DFT results

HfTiSi (space group P-62m)
functional: DFT (r2SCAN)
volume: 17.1 Å³/atom

monoclinic HfNO3Ta (space group P2_1), (11-1)-oriented surface
functional: DFT (r2SCAN)
surface energy: 1.51 J/m2

Mg4RhPd6As6 (space group Im-3m)
functional: DFT (r2SCAN)
volume: 16.4 Å³/atom

rhombohedral CuO3Sc (space group R3c)
functional: r²SCAN+U
formation energy: -2.17 eV/atom